Computed values

With PET-OMat-S (machine-learned potential), we obtain for BaSrGe [F-43m] (remark: without LO-TO splitting) a highest-frequency Γ mode without LO–TO splitting of 106 cm^-1.
With DFT-HSE06, we obtain for YRu2GeSi [I4mm] (remark: without LO-TO splitting) a highest-frequency Γ mode without LO–TO splitting of 404 cm^-1.